Computed values

compound, functional, first-neighbour Re distance at the step foot [Å], qB at the foot of the step [e], absolute Hirshfeld spin moment at the foot of the step [μB]
single Ru adatom at an A step (with a square microfacet) of Re(0001), r2SCAN+rVV10, 2.50, -0.30, 0.00